DFT results

WMo (Cmmm), (010) surface, 4.5 Å film by DFT (PBEsol) (remark: doubtful: it includes the strain energy of another functional's geometry) => surface energy 3.19 J/m²
tetragonal RuIr (P4/mmm) by DFT (PBE) => density of states within about 0.2 eV of the Fermi level 0.893 states/eV per atom, mean Fermi velocity 7.064 10⁵ m/s
SnS<sub>2</sub>, neutral sulfur-on-tin antisite in a sheet, 36-atom cell, Sn-rich by DFT (PBEsol) => formation energy 3.35 eV
cubic Li<sub>2</sub>RhGa (F-43m), substitutional iridium impurity at the rhodium site, 1 in 8 by DFT (r2SCAN) (remark: doubtful) => substitution energy 0.10 eV
trigonal BeMg<sub>2</sub>S<sub>2</sub>Se (P3m1), neutral magnesium-on-beryllium antisite, 24-atom cell by PBEsol+D3(BJ) => calculated widest gap near the Fermi level 2.528 eV, calculated gap between filled and empty levels 2.528 eV
(0 1 0) monoclinic Si<sub>2</sub>GeN<sub>4</sub> surface (P2<sub>1</sub>/m), 4.4 Å film by revPBE+D3(BJ) => calculated smallest direct gap 0.792 eV
ZrNiSi2 (Pmn21), (100) surface, 5.8 Å film by DFT (PBE) => mean distance to the nearest neighbour 2.453 Å, distance between the film's outermost nuclei 4.162 Å, shortest distance between two atoms 2.307 Å
Al<sub>2</sub>SeS, 2D form by HSE03 => electron affinity 3.87 eV
(11-20) rhombohedral LiCuHBr surface (R3m), 3.8 Å film by DFT (PBEsol) => ionization potential 5.33 eV
hexagonal LaYAl<sub>6</sub> (P-6m2), neutral vacant aluminum site (site 1 of 2), 48-atom cell by DFT (PBE) => density of states within about 0.4 eV of the Fermi level 0.375 states/eV per atom
SiO<sub>2</sub>, thin (100)-oriented layer, about 8 Å thick, with S for the outermost O by DFT (PBE) => ionization potential 4.33 eV
orthorhombic Al<sub>2</sub>AsSb (Pmm2) by DFT (r2SCAN) => volume 26.0 Å³ per atom
Si2GeSn (P3m1), (11-20) surface, 4.1 Å film, hydrogen-capped by DFT (PBE) => ionization potential 5.41 eV
(0 1 0) monoclinic GeSiN<sub>2</sub>O surface (Cc), 11.3 Å film by PBE0@PBE => calculated smallest direct gap 4.685 eV
trigonal RhPd<sub>2</sub> (P-3m1) by DFT (PBEsol) => density of states within about 0.2 eV of the Fermi level 1.879 states/eV per atom, mean Fermi velocity 3.010 10⁵ m/s
(11-20) trigonal Ti<sub>3</sub>Pt<sub>3</sub>Ge<sub>2</sub>Si surface (P3m1), 8.4 Å film by DFT (PBEsol) => ionization potential 4.03 eV
simple cubic Ge, neutral single vacancy, 32-atom cell, from the pure elements by PET-MAD-S 1.6 (machine-learned potential) => formation energy 0.58 eV [expt.: Ge (Fd-3m): vacancy formation energy = 192.9 kJ/mol]
In4Si3GeO14 (R-3m) by DFT (PBE) => density 6.249 g/cm³, mean distance to the nearest neighbour 1.897 Å, lattice constant a 6.724 Å, lattice constant c 17.11 Å, mean distance from Ge to its 6 nearest neighbours 1.930 Å, mean distance from Si to its 6 nearest neighbours 1.815 Å
monoclinic In<sub>5</sub>PAs<sub>2</sub>Sb<sub>2</sub> (Cm) by DFT (PBEsol) => lattice constant a 14.58 Å, lattice constant b 4.401 Å, lattice constant c 10.76 Å
GeSb2Se4, neutral Sb vacancy (site 1 of 2) in a sheet, 28-atom cell, from the pure elements by DFT (LDA) (remark: doubtful: it includes the strain energy of another functional's geometry) => formation energy 0.89 eV
In6P4SbAs (Pm), neutral Sb-on-In antisite (site 1 of 6), 24-atom cell, from the pure elements by DFT (PBE) (remark: doubtful: it includes the strain energy of another functional's geometry) => formation energy 2.02 eV
(11-20) rhombohedral GaAlSb<sub>2</sub> surface (R3m), 6.6 Å film by DFT (PBE) => ionization potential 4.76 eV
(1 1 0) tetragonal Fe<sub>3</sub>C<sub>2</sub> surface (I4/mmm), 6.0 Å film by DFT (PBE) => mean distance to the nearest neighbour 1.878 Å, distance between the film's outermost nuclei 4.174 Å, shortest distance between two atoms 1.837 Å
(1 0 0) tetragonal BaLaGaO<sub>4</sub> surface (I4mm), 9.9 Å film by CHGNet 0.3.0 (machine-learned potential) => surface energy 0.67 J/m²
orthorhombic SrZrTe<sub>6</sub> (Amm2), 2D form, 1 layer by DFT (PBE) (remark: doubtful) => work function 3.61 eV
(1 0 0) tetragonal PtCuAl<sub>4</sub> surface (I422), 9.1 Å film by revPBE => work function 3.87 eV
rhombohedral SnGe<sub>5</sub>Si<sub>2</sub> (R3m), substitutional antimony impurity at the silicon site (next to 1 Si and 3 Sn), 25% Sb by DFT (PBE) => density of states within about 0.4 eV of the Fermi level 0.219 states/eV per atom
H<sub>3</sub>OCl, substitutional sulfur impurity at the oxygen site in a sheet, 1 in 4 by DFT (PBE) => mean distance from the doped site to its 3 nearest neighbours 1.426 Å
α-HfNCl, 2D form, 1 layer by PBE0@PBE => ionization potential 7.19 eV
(1 0 0) tetragonal CsPbBr<sub>3</sub> surface (I4/mcm), 4.0 Å film by DFT (LDA) => electron affinity 4.23 eV
monoclinic HfPtS<sub>4</sub> (P2/m), 2D form, 2 layers by r2SCAN+D3(BJ) (remark: doubtful: the cells may differ in a second way, such as a distortion that only some of them made, so their differences needn't come from the stated change) => electron affinity 5.23 eV
ZnSiSb2 (P3m1), (11-20) surface, 6.5 Å film by DFT (LDA) => density of states within about 0.2 eV of the Fermi level 0.459 states/eV per atom